DFT results

amorphous InGaZnO4 (cooled at 270 K/ps), In atom (bonded to 6 O; 2.18 Å from the defect) at an O vacancy (charge +2; the missing O was bonded to 1 In and 2 Ga; nearest metals Ga at 2.1 Å, In at 2.2 Å, Ga at 2.4 Å, Zn at 3.0 Å and Ga at 3.0 Å)
functional: HSE06 on r2SCAN geometries
remark: such values missed their lab check, which had only other elements; a learned potential made the glass; includes a lasting rearrangement of the glass
¹¹⁵In quadrupole coupling C_Q (eQV_zz/h): 102 MHz